DFT results

| Compound | Space group | Method | Result |
|---|---|---|---|
| As3 Na5 Si1 | P2_1/c | r²SCAN | Bader partial charge averaged over Na sites 0.81 e; Bader partial charge averaged over Si sites 0.99 e; Bader partial charge averaged over As sites -1.68 e |
| Os4 Si14 Y5 | P2_1/c | r²SCAN | mean Bader basin volume V_Bader of Y 14.7 Å^3; mean Bader basin volume V_Bader of Os 22.0 Å^3; mean Bader basin volume V_Bader of Si 17.3 Å^3 |